DFT results

rock salt tin antimonide (space group Fm-3m) by GGA-PBEsol => mass density 7.09 g/cm3, DOS at E_F 0.42 per eV per atom; vs measured: density = 6.94 g/cm³ (B1)
monoclinic GaBrCl2 (space group C2/m) by PET-MAD, harmonic (on a structure that the potential relaxed and DFT didn't) => wavenumber of the lowest-lying q = 0 optical phonon computed with an ML potential (negative for an unstable mode) 20 1/cm, highest Γ-point phonon frequency without LO-TO splitting (machine-learning potential) 434 1/cm, lowest cell-doubling zone-boundary phonon frequency (MLIP, imaginary modes shown as negative) 6 1/cm, most negative phonon frequency (MLIP, 0 if no imaginary modes) 0 1/cm, upper limit of the phonon spectrum predicted by an ML potential 452 1/cm, average phonon frequency from a machine-learning interatomic potential 152 1/cm